Formula, Case, Functional, Remark, Result
m-HfO2(010) with TiN(001) top and bottom electrodes and 3.7 additional O atoms per nm², Ti atom (bonded to 1 O at 1.96 Å and 5 N at 2.07 to 2.16 Å; 2.0 Å from the defect's centre; in the electrode's outer plane) at an O vacancy (2.0 Å into the monoclinic HfO2(010) from the electrode's outer plane) in a stack, PBEsol ΔSCF on r2SCAN geometries, atoms' shifts narrowly missed their lab check; one small model of the interface; includes a wider rearrangement of the stack; atoms move off their sites; the defect has rebonded away from its first site, core-level Ti 2p binding-energy shift (relative to the same atom without the defect) -0.18 eV; initial-state part of the Ti 2p shift (relative to the same atom without the defect) -0.23 eV; final-state (screening) part of the Ti 2p shift (relative to the same atom without the defect) 0.05 eV
rutile TiO2, "oxygen–titanium divacancy (V_O–V_Ti), charge -2, atom: Ti with 5 O at 1.79 to 2.01 Å, 2.2 Å from the defect", PBEsol ΔSCF on r2SCAN geometries, "such values missed their lab check, which had only other elements", core-level Ti 2p binding-energy shift (relative to the perfect crystal) -0.31 eV